DFT results

Compound & Space group & Functional & Result \\
\hline
Sr$_{2}$Pd$_{6}$P$_{3}$ & P-62m, No. 189 & DFT-r2SCAN & electrons per atom (filled shells, Pd 4d) 9.3; band centre from the Fermi level (filled shells, Pd 4d) -3.21 eV; electrons per atom (filled shells, P 3p) 3.9; band centre from the Fermi level (filled shells, P 3p) -4.01 eV \\
Ce$_{2}$Br$_{5}$F$_{2}$ & Cmmm, No. 65 & r2SCAN+U & electrons per atom (filled shells, Ce 5d) 1.4; band centre from the Fermi level (filled shells, Ce 5d) -2.89 eV; electrons per atom (filled shells, Ce 4f) 1.0; band centre from the Fermi level (filled shells, Ce 4f) -0.64 eV; electrons per atom (filled shells, Br 4p) 5.3; band centre from the Fermi level (filled shells, Br 4p) -1.55 eV \\